Computed values

Formula	Space group	Functional	Energy of formation [eV/atom]	experimental value
F₄HoTl	Cmcm	DFT-r2SCAN	-3.57	-
ClF₂Na	P3₁21	DFT-r2SCAN	-1.74	-
Mg2CrF6	Pmn21	r2SCAN+rVV10	-3.46	-
Na₂S₃Ti	C2/m	rev-vdW-DF2	-1.36	-
BaZn(BF4)F3	P21	r2SCAN+rVV10	-3.32	-
BaCaCu₃O₅	Cmmm	DFT-r2SCAN	-1.68	-
NaSrTiRuO6	C2/m	r2SCAN+rVV10	-2.48	-
Na6NbPS8	F-43m	DFT-r2SCAN	-1.13	-
MnNa₂P	Cmcm	DFT-r2SCAN	-0.50	-
HfNb₂Sn	P4₂/mmc	DFT-PBE	-0.15	-
tungstic oxide (WO₃)	I4/mcm	DFT-PBEsol	-2.20	WO3 (monoclinic, P21/c): formation enthalpy -842.7 kJ/mol (298 K)
KNi₂Sb₂	C2/m	DFT-r2SCAN	-0.28	-
Br₆CsRbSn₂	Fm3̄m	HSEsol	-1.26	-
CsFe₂P₂	I4/mmm	r2SCAN+rVV10	-0.49	-
HfSb₅U₃	P6₃/mcm	r2SCAN+rVV10	-0.69	-
CrF₆Sr	R3̄	DFT-r2SCAN	-3.36	-